ScCoIr2B2 (space group Cccm) by HSE (remark: doubtful: the cell and its end members may not have kept one structure) -> enthalpy of mixing ΔH_mix from the P6/mmm end members ScIr₃B₂ and ScCo₃B₂ -3.163 meV/atom